First-principles data

crystal & case & functional & remark & result \\
\hline
Si(100)-(2×1), with one H on each dimer atom & band of the Si-N stretch of N bonded to two C and Si (mixed with the N-C stretch of CH3 bonded to N; N-C stretch of CH2 bonded to C and N; one mode per cell) at the reacting site after the step Si-H* + Hf(NEtMe)4 → Si-NEtMe* + HfH(NEtMe)3, 1.2 nm² cell & r2SCAN+rVV10 & not checked against measurements; the product may have lower forms & IR intensity per cell with the field normal to the surface 6.0 km/mol \\
α-cristobalite SiO2(101) with 4.9 single silanols per nm² & band of the skeletal bend at C bonded to Mo and O (mixed with the skeletal bend at Mo bonded to five C and O; the highest in wavenumber of 4 such; one mode per cell) at the reacting site after the step Mo(CO)6 → Mo(CO)5* + CO, 1.6 nm² cell & PBEsol & not checked against measurements; the product may have lower forms & IR intensity per cell with the field normal to the surface 6.8 km/mol \\
(0001) surface of β-Si3N4 bearing 6.0 NH2 and 6.0 NH per square nanometer & band of the N-H stretch of weakly hydrogen-bonded NH bonded to two Si (one mode per cell) at the reacting site after the step N-H* + N-HfCl3* → (N)2HfCl2* + HCl (earlier: HfCl4 binds at N-H and loses Cl as HCl), cell covering 1.5 square nanometres & r2SCAN+rVV10 & not checked against measurements; the product may have lower forms & IR intensity per cell with the field normal to the surface 17 km/mol \\
amorphous InGaZnO4 surface model (OH coverage = 6.9 nm⁻²) & band of the bend of OH bonded to two Zn (mixed with the bend of OH bonded to Al and In; bend of OH bonded to Ga; the higher in wavenumber of 2 such; one mode per cell) at the reacting site before the step O-AlCl2* + H2O → O-AlCl(OH)* + HCl (earlier: AlCl3 monomer binds at O-H and loses Cl as HCl), cell covering 1.2 square nanometres & PBEsol & not checked against measurements; one small patch, and a learned potential made the glass & IR intensity per cell with the field normal to the surface 4.7 km/mol \\
clean AlN(10-10) & band of the antisymmetric N-C stretch of CH3 bonded to N (mixed with the rock of CH3 bonded to N; the 2nd highest in wavenumber of 3 such; one mode per cell) at the reacting site after the step Hf(NMe2)4 → Hf(NMe2)3* + NMe2*, cell covering 0.9 square nanometres & r2SCAN+rVV10 & not checked against measurements; the product may have lower forms & IR intensity per cell with the field normal to the surface 0.4 km/mol \\
bare Rh(111) surface & band of the bend of CH bonded to two C and Rh (mixed with the C-C stretch of CH bonded to two C and Rh; the highest in wavenumber of 6 such; 2 modes per cell) at the reacting site before the step C5H5* + H* → CpH (earlier: CpH dissociates at a bond to H), cell covering 1.0 square nanometres & r2SCAN+rVV10 & not checked against measurements & IR intensity per cell with the field normal to the surface 0.0 km/mol \\
amorphous Al2O3 with 7.2 F atoms/nm² & band of the antisymmetric Al-F stretch of F bonded to two Al (one mode per cell), cell covering 1.1 square nanometres & PBEsol & not checked against measurements; one small patch, and a learned potential made the glass; less sure, as it couples to atoms that were held; rough, from few k-points & total in-plane IR intensity per cell (both components added) 220 km/mol \\
bare Ru(0001) surface & band of the scissor of CH2 bonded to C and three Ru (2 modes per cell) at the reacting site after the step ZnEt* → Zn* + Et* (earlier: ZnEt2 dissociates at its bond to Et), cell covering 1.0 square nanometres & rev-vdW-DF2 & not checked against measurements; the product may have lower forms & IR intensity per cell with the field normal to the surface 0.0 km/mol \\
bare Mo(110) surface & band of the antisymmetric C-H stretch of CH3 bonded to Ga (2 modes per cell) at the reacting site after the step GaMe3 → GaMe2* + Me*, cell covering 1.1 square nanometres & PBEsol & not checked against measurements; the product may have lower forms & IR intensity per cell with the field normal to the surface 0.1 km/mol \\
fluorinated wurtzite ZnO(10-10), with 11.9 F per nm² & band of the antisymmetric Zn-O stretch of O bonded to four Zn (8 modes per cell), 1.3 nm² cell & r2SCAN+rVV10 & not checked against measurements & IR intensity per cell with the field normal to the surface 100 km/mol \\
bare W(110) & band of the bend of CH bonded to two C and three W (mixed with the skeletal bend at CH bonded to two C and three W; bend of CH bonded to two C and two W; the 3rd highest in wavenumber of 3 such; one mode per cell) at the reacting site after the step RuCp2 → Ru(C5H5)* + C5H5*, 1.1 nm² cell & PBEsol & not checked against measurements; the product may have lower forms & IR intensity per cell with the field normal to the surface 1.2 km/mol \\